Computed values

ruthenium aluminide (Pm-3m), isotropic in-plane tensile strain, (111) orientation, out-of-plane lattice spacing optimized by r²SCAN (remark: run without spin, though a magnetic state lies lower at the highest stress) => Ru-Al bond length (most elongated bond) under a biaxial strain of 0% 2.582 angstrom, Ru-Al bond length (most elongated bond) under a biaxial strain of 0.8% 2.599 angstrom, Ru-Al bond length (most elongated bond) under a biaxial strain of 2% 2.624 angstrom, Ru-Al bond length (most elongated bond) under a biaxial strain of 4% 2.668 angstrom, Ru-Al bond length (most elongated bond) under a biaxial strain of 6% 2.712 angstrom, Ru-Al bond length (most elongated bond) under a biaxial strain of 8% 2.757 angstrom